DFT results

Crystal  Space group  Case  Theory  Remark  Hole mass (harmonic mean over directions) [m_e]
Al8C4S3O  R3m  -  DFT (r2SCAN)  doubtful  0.521
orthorhombic Sn3MgO4  Amm2, #38  2D form, 1L  PBE+D3(BJ)  doubtful  8.890
rhombohedral Cs2NaGaCl6  R-3m, #166  -  DFT (PBE)  -  2.494
Cs2PdHgI5Cl  Fmm2  -  DFT (PBE)  doubtful  1.307
monoclinic MgCd4ZnS6  Pm, #6  -  BLYP  -  0.434
orthorhombic ordered W0.5Mo0.5Se2  Pmma, #51  2D form, 3 ML  DFT (r2SCAN)  -  0.895
monoclinic AlCl3  C2/m, #12  2D form, 1L  PBE+D3(BJ)  doubtful  1.973
monoclinic ordered ZnSn0.5Si0.5N2  Pc, #7  -  DFT (PBEsol)  -  0.527